Formula  Case  Functional  Remark  Energy relative to AbBcA BaAcB stacking [meV per unit cell]
bilayer of α-In2Se3-type In2Te3 (fourfold side down) in AbBcA CbBaC stacking  sites lettered from the bottom, anions in capitals  HSE06-D3(BJ) on r2SCAN+rVV10 geometries  not checked against measurements; a layer's own planes slip at some shifts, so it may keep its form only by symmetry; sensitive to the layer spacing, which this method didn't relax  -4.90